First-principles data

formula  case  method  remark  molecular adsorption energy (negative if bound) [eV]
amorphous SiO2 with 4.1 OH per nm²  methoxo(methyl)bis(methylcyclopentadienyl)hafnium adsorbed on a full inhibitor layer of trimethoxy(propyl)silane (bound by Si(nPr)(OMe)3 + H* → SiC5H13O2* + CH4O; 2.8 per nm²), less one molecule per cell,, 1.45 nm² cell  rev-vdW-DF2//r2SCAN+rVV10  not checked against measurements; one patch of a glass that a learned potential made; the slab has a lower form  -0.77